Calculated properties

optPBE-vdW predicts that a neutral In_Au center in In4AuNi (P4/mmm) (supercell size: 24 atoms, reference: pure elements) has a defect formation energy of 1.1 eV.
HSE06 predicts that a neutral Cr_i center in CrBiF6 (R-3) (supercell size: 32 atoms, reference: pure elements) (remark: doubtful: it includes the strain energy of another functional's geometry) has a defect formation energy of 1.5 eV.
r2SCAN+rVV10 predicts that a neutral V_Pd center in Ni2PdPt (Cm) (supercell size: 36 atoms, reference: pure elements) (remark: doubtful: it includes the strain energy of another functional's geometry) has a defect formation energy of 1.7 eV.
r2SCAN gives a neutral S_Te center (site 1 of 2) in Ga2Ag2STe3 (C2) (supercell size: 32 atoms, reference: pure elements) a defect formation energy of -0.3 eV.